First-principles data

r²SCAN+rVV10 predicts that Sc3HgN in Pm-3m has a D_calc of 6.76 g/cm3, an atomization energy per atom of 4.92 eV atom⁻¹ and a Fermi-level density of states of 0.163 per eV per atom.
r2SCAN meta-GGA predicts that Sc2Rh2H in P4/mmm has a D_calc of 7.07 g/cm3, an atomization energy per atom of 5.13 eV atom⁻¹ and a Fermi-level density of states of 0.273 per eV per atom.
r2SCAN meta-GGA gives Na3PO4 in I-42m (no spin) a D_calc of 2.69 g/cm3 and an atomization energy per atom of 4.57 eV atom⁻¹. In experiments on Na3PO4 (P-421c), the cohesive energy is 3550.7 kJ/mol (enthalpy of atomisation at 298.15 K).
r2SCAN meta-GGA gives Li3Pb2 in I4/mmm a D_calc of 6.85 g/cm3, an atomization energy per atom of 2.38 eV atom⁻¹ and a Fermi-level density of states of 0.366 per eV per atom.
r2SCAN meta-GGA gives La3Lu2Ge3 in P63/mcm a D_calc of 7.48 g/cm3, an atomization energy per atom of 4.80 eV atom⁻¹ and a Fermi-level density of states of 0.656 per eV per atom.
r²SCAN+rVV10 predicts that orthorhombic GeSe has a D_calc of 5.32 g/cm3, a ΔE vs. competing phases of 29 meV/atom and an atomization energy per atom of 3.59 eV atom⁻¹. When it is measured, the density is 5.6 g/cm³ (orthorhombic, 298 K) and the cohesive energy is 642 kJ/mol (heats of formation).
r2SCAN meta-GGA predicts that Na2Tl in Immm has a D_calc of 4.87 g/cm3, an atomization energy per atom of 1.53 eV atom⁻¹ and a Fermi-level density of states of 0.421 per eV per atom.
r²SCAN+D4 predicts that Ga2O2Se in Cmc21 has a D_calc of 5.07 g/cm3.
r2SCAN meta-GGA gives A15 V3Ir in Pm-3n a D_calc of 10.65 g/cm3, an atomization energy per atom of 5.85 eV atom⁻¹ and a Fermi-level density of states of 0.45 per eV per atom.
r2SCAN meta-GGA gives LiCdInO3 in Imm2 a D_calc of 6.63 g/cm3, a ΔE vs. competing phases of 28 meV/atom and an atomization energy per atom of 3.95 eV atom⁻¹.
r2SCAN meta-GGA predicts that LiThPt in P-62m has a D_calc of 11.38 g/cm3, an atomization energy per atom of 5.25 eV atom⁻¹ and a Fermi-level density of states of 0.702 per eV per atom.
DFT (PBEsol) gives MgRh4Al3 in P4/mmm a D_calc of 7.97 g/cm3 and a Fermi-level density of states of 0.17 per eV per atom.